First-principles data

* Pb3SnSe4 in I4/mmm: r2SCAN formation energy -0.61 eV per atom